Computed values

Calculations on Ti(NEtMe)4 adsorbed on bare Cu(111) (coverage 0.67 per nm², intact) with r2SCAN+rVV10 yield a min. d(Ti–Cu), adsorbate Ti to surface Cu of 3.23 Å, a min. d(N–Cu), adsorbate N to surface Cu of 2.19 Å, a largest Ti-N bond length change upon adsorption of 0.120 Å, a largest C-N bond length change upon adsorption of 0.026 Å and a largest C-H bond length change upon adsorption of -0.012 Å.